{"compound": "diamond-cubic Ge", "space_group": "Fd-3m", "method": "DFT (PBEsol)", "DOS near EF (about ±0.2 eV) [states/eV per atom]": 0.018, "G_VRH [GPa]": 47.55, "polycrystalline Young's modulus (Hill) [GPa]": 115.8, "total energy with respect to the Pm-3m structure [meV/atom]": -184.3, "polycrystalline Poisson's ratio ν (Hill average)": 0.218, "Vickers hardness HV from an empirical formula [GPa]": 7.179, "lab value": "shear modulus = 56.46 GPa, Young's modulus = 133 GPa (polycrystal, 298 K), Poisson's ratio = 0.27 (diamond, 300 K), Knoop hardness = 780 kgf/mm² (diamond, 300 K)"}
{"compound": "Mo1 Nb1 S2 Se2", "space_group": "P3m1", "method": "DFT (PBE)", "DOS near EF (about ±0.2 eV) [states/eV per atom]": 0.469}